DFT results

compound & symmetry & system & method & result & observed \\
\hline
rhombohedral AlY₃As₄ & No. 160 & - & SevenNet-0 (machine-learned potential) & lowest optical phonon at the zone centre (negative if imaginary) 25.97 cm⁻¹ & - \\
rhombohedral BSiPN₄ & No. 146 & - & MACE-MPA-0 (machine-learned potential) & lowest optical phonon at the zone centre (negative if imaginary) 148.1 cm⁻¹ & - \\
tetragonal ordered In₀.₄Al₀.₆As & No. 119 & P = 1 GPa & CAM-B3LYP & lowest optical phonon at the zone centre (negative if imaginary) 56.66 cm⁻¹ & - \\
orthorhombic Sr₄N₂Se & No. 63 & - & PBEsol & lowest optical phonon at the zone centre (negative if imaginary) 39.26 cm⁻¹ & - \\
cubic HfCa₆Se₂S₆ & No. 225 & - & PET-OMat-S (machine-learned potential) & lowest optical phonon at the zone centre (negative if imaginary) 80.24 cm⁻¹ & - \\
Cu2SnCl6 & R3 & - & PET-OMAD-S+D3(BJ) (machine-learned potential) & lowest optical phonon at the zone centre (negative if imaginary) 63.51 cm⁻¹ & - \\
rhombohedral Tl₄CdSb₄S & No. 160 & - & PET-MAD-S 1.6 (machine-learned potential) & lowest optical phonon at the zone centre (negative if imaginary) 17.98 cm⁻¹ & - \\
tetragonal NiCoIr₂ & No. 119 & - & PET-OMat-S (machine-learned potential) & lowest optical phonon at the zone centre (negative if imaginary) 136.5 cm⁻¹ & - \\
Cd3ZnTe4 & P-43m & - & PBEsol & lowest optical phonon at the zone centre (negative if imaginary) 34.41 cm⁻¹; mean lattice thermal conductivity at 300 K 5.229 W/(m K); mean lattice thermal conductivity at 300 K with a single isotope of each element 5.307 W/(m K) & - \\
trigonal ordered Hg₀.₂₅Zn₀.₇₅Se₀.₅Te₀.₅ & No. 156 & +3% axial strain in the [112̄0] direction & PBEsol & lowest optical phonon at the zone centre (negative if imaginary) 21.04 cm⁻¹ & - \\
rhombohedral perovskite NbKO₃ & - & +1.5% strain along the [11̄00] axis, no transverse cell relaxation & PBEsol & lowest optical phonon at the zone centre (negative if imaginary) 163.9 cm⁻¹; mean electronic relative permittivity 5.408; long-wavelength refractive index (mean over directions) 2.325 & unstrained NbKO3 (Amm2): electronic permittivity 4.5 (single crystal, at 1060 nm, square of refractive index at 1.06 um), refractive index 2.2912 (single crystal, at 600 nm) \\
tetragonal ordered HgSn₀.₅Ge₀.₅As₂ & No. 82 & - & SevenNet-0 (machine-learned potential) & lowest optical phonon at the zone centre (negative if imaginary) 28.17 cm⁻¹ & - \\